First-principles data

formula  system  method  remark  result
Si(100)-(2×1):H (one H per dimer atom)  reaction Si-H* + Si(NMe2)4 → Si-Si(NMe2)3* + HNMe2 (ligand exchange on a hydrogen-ended surface), simulation cell of area 1.18 nm²  r²SCAN+rVV10  -  zero-point correction to the adsorption energy before reaction 0.01 eV; zero-point correction to the reaction energy (from the separated reactants to the separated products) 0.06 eV
bare Co(0001)  reaction AlCl3 → AlCl2* + Cl* (dissociative adsorption), 0.84 nm² cell  r²SCAN+rVV10  -  zero-point correction to the adsorption energy before reaction -0.01 eV
(10$\bar{1}$0)-oriented AlN functionalized with a single NH$_2$ at every surface Al site and a single H at every surface N site  reaction N-H* + Ti(NMe2)4 → N-Ti(NMe2)3* + HNMe2 (first ligand exchange), simulation cell of area 0.93 nm²  r²SCAN+rVV10  -  zero-point correction to the adsorption energy before reaction 0.01 eV
NiCl$_2$(10$\bar{1}$4) slab  ligand transfer Cl* + BBr3 → Br* + BClBr2, which hands Br to a top Ni atom (originally bonded to 5 Cl), cell area 1.44 nm²  r²SCAN+rVV10  -  zero-point correction to the adsorption energy before reaction 0.02 eV; zero-point correction to the reaction energy (from the separated reactants to the separated products) 0.00 eV
bare RuO2(110)  etch step *Ru + *OH + HF(g) → *Ru-F + H2O(g) (HF turning OH into H2O; once the site has reacted with 1 HF), 1.18 nm² cell  r²SCAN+rVV10  r2SCAN+rVV10's magnetism here may be an artefact  zero-point correction to the adsorption energy before reaction 0.08 eV; zero-point correction to the reaction energy (from the separated reactants to the separated products) -0.02 eV
fluorinated rutile GeO$_2$(110) slab with a terminal F density of 5.6 nm⁻² and a bridging F density of 5.6 nm⁻²  etch step *GeF + HF(g) → *GeF-F + H (on 1 O) (HF splitting its H-F bond), in-plane cell area of 1.07 nm²  r²SCAN+rVV10  sensitive to the slab's thickness  zero-point correction to the adsorption energy before reaction 0.06 eV
hydroxylated monoclinic ZrO2(-111), with 4.5 bridging OH per nm²  reaction O-H* + Sn(NMe2)4 → O-Sn(NMe2)3* + HNMe2 (first ligand exchange), 1.33 nm² cell  r²SCAN+rVV10  includes a rearrangement of the surface  zero-point correction to the adsorption energy before reaction 0.03 eV
β-Si3N4(0001) with 6.0 NH2 and 6.0 NH per nm²  reaction N-SiH(NMe2)2* + N → N-SiH(NMe2)(NMeCH2)* + NH (hydrogen abstraction by a radical; following N-H* + SiH(NMe2)3 → N-SiH(NMe2)2* + HNMe2; the grafted Si is bonded to one NH of the surface), 1.50 nm² cell  r²SCAN+rVV10  no other adsorption site was searched  zero-point correction to the adsorption energy before reaction 0.02 eV
Ge(111), with one H on each top Ge atom  etch step (*Ge)2GeI2 + I(g) → (*Ge)GeI3 + *Ge• (I• breaking the Ge-Ge back bond; once the site has reacted with 1 HI), 1.25 nm² cell  r²SCAN+rVV10  without the halogen atom's spin-orbit coupling  zero-point correction to the adsorption energy before reaction 0.01 eV
diamond(100)-(2×1), with one F on each dimer atom  etch step (*C)2(*CF)CF + H(g) → (*C)(*CF)CHF + *C• (H• breaking the C-C back bond), 1.01 nm² cell  r²SCAN+rVV10  -  zero-point correction to the adsorption energy before reaction 0.02 eV; zero-point correction to the reaction energy (from the separated reactants to the product) 0.32 eV
(0001) face of 4H-SiC with one hydrogen atom bonded to every surface silicon atom  etch step (*C)3Si• + IF5(g) → (*C)3SiF + IF4(g) (the dangling bond taking F from IF5), in-plane cell area of 0.98 nm²  r²SCAN+rVV10  on the hexagonally stacked one of this polytype's two terraces  zero-point correction to the adsorption energy before reaction 0 eV; zero-point correction to the reaction energy (from the separated reactants to the separated products) -0.02 eV
unpassivated TiN(100) surface  reaction Zr(NEtMe)4 → Zr(NEtMe)3* + NEtMe* (dissociative adsorption), surface supercell of 1.16 nm²  r²SCAN+rVV10  -  zero-point correction to the adsorption energy before reaction 0.02 eV; zero-point correction to the reaction energy (from the separated reactants to the product) -0.01 eV
OH-terminated anatase TiO$_2$(001) with 4.7 terminal OH groups per nm²  reaction O-H* + TiI4 → O-TiI3* + HI (first ligand exchange), surface supercell of 1.28 nm²  r²SCAN+rVV10  other bonds change too  zero-point correction to the adsorption energy before reaction 0.01 eV
α-cristobalite SiO$_2$(101) slab with 4.9 single Si–OH groups per square nanometer of surface  reaction O-SiH2I* + H2O2 → O-SiHI(OH)* + H2O (oxidant's insertion; following O-H* + SiH2I2 → O-SiH2I* + HI; the grafted Si is bonded to one O of the surface), simulation cell of area 1.63 nm²  r²SCAN+rVV10  -  zero-point correction to the adsorption energy before reaction 0.07 eV
hydroxylated (111) surface of bixbyite-type In$_2$O$_3$, bearing 3.4 bridging OH groups per square nanometre  reaction OH* + HCOOH → O2CH* + H2O (surface group's replacement), surface supercell of 1.78 nm²  r²SCAN+rVV10  a more strongly bound state lies off this path  zero-point correction to the adsorption energy before reaction 0.04 eV
clean (110) facet of InAs  etch step PF3(g) → F (on 1 In) + PF2 (on 1 As) (PF3 breaking its P-F bond), in-plane cell area of 1.57 nm²  r²SCAN+rVV10  -  zero-point correction to the adsorption energy before reaction 0.03 eV; zero-point correction to the reaction energy (from the separated reactants to the product) -0.01 eV
bare amorphous Al2O3  ligand transfer O* + COF2 → O-COF* + F*, which hands F to a top Al atom (originally bonded to 3 O), 1.11 nm² cell  r²SCAN+rVV10  one patch of a glass that a learned potential made  zero-point correction to the adsorption energy before reaction 0.06 eV; zero-point correction to the reaction energy (from the separated reactants to the product) 0.05 eV
β-ZrF4(100) with one added ZrF4 unit  ligand transfer F* + TiCl4 → Cl* + TiFCl3, which hands Cl to the added Zr atom (originally bonded to 6 F; already with 2 Cl in place of as many F), 1.54 nm² cell  r²SCAN+rVV10  -  zero-point correction to the adsorption energy before reaction 0.03 eV